gas-phase dissociation SeH(SiMe3) → SeH + SiMe3 by ωB97M-V//ωB97X-D3(BJ) (remark: not checked against measurements) → BDE at 0 K 3.55 eV
second transition state in the aqueous cleavage of the Si-O bond of Si(CH2Cl)(OH)2-OSiH3 (a cluster model of a low-k film or a silane's monolayer) by water, 3 further explicit waters, in pure water, associative path; at this point: H transfer by B3LYP-D4/C-PCM → Si-O bond distance (bond to the leaving group) 1.864 Å, imaginary-mode frequency νi (magnitude) 573 1/cm
amorphous InGaZnO4 (cooled at 270 K/ps), Zn atom (bonded to 2 O and 2 H; to 3 O without the defect; 1.61 Å from the defect) at an O vacancy holding two H (charge 0; as two H on metals; the missing O was bonded to 3 Zn; nearest metals Zn at 1.6 Å, Zn at 2.1 Å, Zn at 2.3 Å, Zn at 3.1 Å and In at 3.7 Å) by HSE06 on r2SCAN geometries (remark: such values missed their lab check; a learned potential made the glass) → ⁶⁷Zn quadrupolar coupling constant C_Q 27.7 MHz
aqueous reaction of OH⁻ with [In(OH)3-OSi(OH)3]⁻ (a cluster representing a silicate of In) that breaks the In–O bond, 3 extra explicit H2O, [etchant] = 1 M, hydrolysis pathway by ωB97M-V/SMD//B3LYP-D4 (remark: this method missed its lab check; continuum solvation is poor at so high a charge; includes the metal's uptake of water; the metal may hold too few waters; forms with a further bridge, which can be much lower, were left out) → Eel(reactant complex) − Eel(separated reactants) -101.0 kJ mol⁻¹, ΔE‡ for In–O cleavage relative to separated reactants -70.2 kJ mol⁻¹, electronic energy of the exit-channel complex relative to the separated-reactant asymptote -81.4 kJ mol⁻¹
wet-etch step in which aqueous F⁻ breaks the Ge-O bond of Ge(OH)3-OSi(OH)3 (cluster model for SiGe oxide), 3 extra explicit H2O, [etchant] = 1 M, associative pathway by PBE0-D3(BJ)/SMD//B3LYP-D4 (remark: this method missed its lab check) → activation free energy at 25 °C (largest rise from the reactants or any earlier minimum) 57.4 kJ mol⁻¹, common logarithm of the transition-state theory (TST) rate per bond per second in 1 molar etchant at 25 °C 2.7
the reaction Ti(CH2)(CH3)Cp2* → Ti(CH3)Cp2* + CH2* on Si-terminated C54-TiSi2(111) by optB88-vdW//rev-vdW-DF2 (remark: this method puts whole depositions too far uphill) → ΔrE for separately adsorbed species 0.06 eV
freestanding monolayer h-BN with In substituted at the N site by rev-vdW-DF2 (remark: a further charge may be stable) → charge state with the lowest formation energy at midgap EF 0.00 e
SOCl2 adsorbed on amorphous HfO2 with 6.7 OH per nm², coverage 0.84 per nm², intact by r2SCAN+rVV10 (remark: one small patch, and a learned potential made the glass; at best metastable, as a reacted form is lower in r2SCAN+rVV10) → Q_Bader(adsorbate), net -0.09 e, vacuum energy level shift on adsorption 0.22 eV
OH-terminated wz-CoO(0001), 5.7 bridge-bonded OH per nm², a model for cobalt's native oxide, reaction MoCl5 → MoCl4* + Cl* at a full inhibitor layer of butanethiol (bound by BuSH + OH* → C4H9S* + H2O; 5.7 per nm²), cell footprint 1.40 nm² by r2SCAN+rVV10 (remark: not checked against measurements; a surface atom is drawn up, over an unknown barrier; other bonds change too) → reaction energy before product desorption, relative to the separated reactants -0.53 eV
the reactant complex of the gas-phase reaction MoOCl4 + Si(NH2)(OSiH3)3 → MoO(NH2)Cl3 + SiCl(OSiH3)3, singlet; second reactant: a molecular model of an amino group on oxide; surface modeled: silicon oxynitride by ωB97X-D3(BJ) → length of the Mo–Cl bond that is cleaved in the reaction 2.31 Å, Mo-Cl MBO (bond broken on reaction) 0.99, length of the Si–N bond that is cleaved in the reaction 1.76 Å, Si-N MBO (bond broken on reaction) 1.03, molybdenum–nitrogen distance for the bond that the reaction forms 2.44 Å, Mo–N Mayer BO (bond made in the reaction) 0.36
CH3CCH2(ads) → CH2CCH2(ads) + H(ads) on Ni-terminated δ-Ni2Si(100) (axes b < a < c) by rev-vdW-DF2 (remark: not checked against measurements) → ΔrE for separately adsorbed species 0.36 eV
wurtzite (B4) ZnO with a bare (10-10) surface, Hf atom (in C9H24HfN3; bonded to 3 N, and to 2 O of the surface) of the adsorbed product of the step Hf(NEtMe)4 → Hf(NEtMe)3* + NEtMe*, θ = 0.75 nm⁻² by r2SCAN ΔSCF on r2SCAN+rVV10 geometries (remark: its lab check passed, but had no case like this; its calibration, in a metal, may not carry over; the product may have lower forms; less sure for a transition metal in a compound) → BE(Hf 4f7/2) relative to E_vac of the surface prior to adsorption (single-line experimental calibration) 21.19 eV
α-aluminium oxide, (Si_Al–V_O) defect complex, charge -2, spin 1/2, about C1 symmetry, nucleus: O with 3 Al at 1.76 to 1.83 Å, 2.74 Å from the atom with the most spin by HSE06 → ¹⁷O principal hyperfine coupling constant (smallest in magnitude) -50.1 MHz, principal component of A(¹⁷O) with the second-largest magnitude -50.2 MHz, largest-magnitude principal value of the ¹⁷O hyperfine tensor -72.4 MHz, core contribution to the ¹⁷O Fermi contact term 5.08 MHz
clean AlN(10-10) surface, reaction Ge (adatom) + Al (top layer) → Ge (top layer) + Al (adatom) (an adatom's exchange into the top layer), cell cross-section 1.23 nm² parallel to the surface by ωB97M-V//r2SCAN+rVV10 (remark: not checked against measurements) → reaction energy ΔE 1.07 eV
the gas-phase dissociative electron attachment e⁻ + HfCl(NMe2)3 → Hf(NMe2)3 + Cl⁻ by ωB97M-V//ωB97X-D3(BJ) (remark: not checked against measurements) → 0 K thermochemical threshold energy 2.15 eV
WO2(C2H4)Cl* → WO2Cl* + C2H4* on W(110) by rev-vdW-DF2 (remark: this method puts whole depositions too far uphill) → ΔrE for separately adsorbed species -0.32 eV